Compound	Space group	Case	lab value	Method	Remark	Result
CoPtCu3Al3	P4mm	on the lattice of CoPtNi3Al3	-	MACE-MPA-0 (machine-learned potential)	-	Hill shear modulus 67.55 GPa; polycrystalline Young's modulus (Hill) 182.9 GPa; elastic stiffness coefficient c11 257.9 GPa; elastic stiffness coefficient c12 173.9 GPa; elastic stiffness coefficient c13 196.6 GPa; elastic stiffness coefficient c33 233.4 GPa
Ag1 Mn1 Zr2	P4/mmm, #123	at 7.5 GPa	-	DFT-PBEsol	-	cell volume per atom 17 Å³ per atom
wurtzite ZnTe	P63mc	-1% uniaxial strain along [11-20]	unstrained ZnTe (F-43m): hole mass 0.65 m_e (298 K)	DFT-r2SCAN	-	harmonic average of the effective mass of holes over crystal directions 0.298 m₀; E(ε) − E(0) 0.637 meV per atom; σ_uniaxial (tensile > 0) -0.692 GPa
ordered Hf0.8Zr0.2S2	C2/m, #12	-	-	r2SCAN+D3(BJ)	-	cell volume per atom 22 Å³ per atom
Sr4Zn8SnGeSi6	I-42m	at 5 GPa	-	MS-B86bl	-	density of states within about 0.4 eV of the Fermi energy 0.167 states/eV per atom
Al2 Dy1 Ir1	Cmcm, #63	-	-	DFT-HSE06	not the ground state	magnetic moment per atom 1.4 μ_B/atom
Ir4 Mg3 Si1	I4/mmm, #139	-	-	DFT-PBEsol	-	frequency of the lowest Γ-point optical mode (negative values denote imaginary frequencies) 96.95 1/cm
ordered GeSe0.5Te0.5	-	two-dimensional (2D) nanosheet, -0.75% biaxial strain in its plane	-	DFT (LDA)	doubtful	CBM depth below vacuum 3.8 eV